Computed values

When LuMg2TaN4 (space group P2/c) is calculated with r²SCAN, the E_f is -1.48 eV per atom. When LiHfOsSb (space group F-43m) is calculated with r²SCAN, the compression modulus is 162 GPa. We ran r²SCAN on CuTa(BO3)2 (space group R-3) and found that its mean atomic volume is 9.9 A^3/atom. We ran r²SCAN on CsClO4 (space group I4_1/amd) and found that its D_calc is 3.46 g/cm³ and its cohesive energy (E_coh) is 2.97 eV per atom. Measurements on CsClO4 (H0_2, Pnma) find a density of 3.327 g/cm³. When Ti2Ta3C4F (space group P-3m1) is calculated with r2SCAN+rVV10, the E_f is -1.24 eV per atom. When Li5ON (space group P63/mmc) is calculated with r²SCAN, the net magnetic moment μ is 0.00 μ_B/atom. We ran HSE on PbS (space group I4_1/amd) and found that its calculated direct gap E_g^dir is 1.79 eV. Experimentally, PbS (rocksalt, Fm-3m) has a smallest direct gap of 0.41 eV (300 K). We ran r²SCAN on ZrVP (space group Pnma) and found that its D_calc is 6.27 g/cm³, its signed distance to the hull of all other phases (positive above) is -120 meV/atom, its cohesive energy (E_coh) is 5.80 eV per atom and its total density of states (TDOS) at E_F is 0.44 per eV per atom. When PbMg(CO3)2 (space group R-3) is calculated with r2SCANh, the net magnetic moment μ is 0.00 μ_B/atom. When MgRuSi (space group Pnma) is calculated with r²SCAN, the E_f is -0.52 eV per atom. When Na5(C2)(CN)(CN2) (space group Imm2) is calculated with HSE, the calculated direct gap E_g^dir is 4.85 eV. We ran r2SCAN+rVV10 on Pb4InTe5 (space group I4/mmm) and found that its net magnetic moment μ is 0.00 μ_B/atom. We ran r2SCAN+U on AlCr3O6 (space group R3) and found that its E_f is -2.62 eV per atom. We ran HSE on Sr2As2O3Se2 (space group C2/c) and found that its calculated energy band gap is 2.90 eV. We ran r²SCAN on Ac2AgIn (space group P4/mmm) and found that its mean atomic volume is 32.8 A^3/atom. When Ti3Pt5 (space group Ibam) is calculated with GGA-PBE, the net magnetic moment μ is 0.00 μ_B/atom.